First-principles data

Calculations on Mn7In2O6 [C2/m] with r2SCAN yield an average distance from the In site to its 10 nearest neighbors of 3.021 Å.